Simulation summary

Compound, System, Theory, Remark, Quadrupole coupling C_Q of ¹⁷O [MHz], Field-gradient asymmetry η
a-InGaZnO (In:Ga:Zn = 1:4:1), "O atom (bonded to 2 In and 1 Ga; to 2 In, 1 Ga and 1 Zn without the defect; 2.88 Å from the defect) at interstitial H (charge -1; as a hydroxyl; nearest metals Ga at 2.5 Å, Ga at 2.5 Å, Ga at 2.7 Å, Ga at 2.9 Å and Zn at 2.9 Å)", r²SCAN, "such values missed their lab check; a learned potential made the glass; metals trap two of the electrons, and in HSE06 such forms are almost never as stable as charge +1; includes a lasting rearrangement of the glass", 4.91, 0.34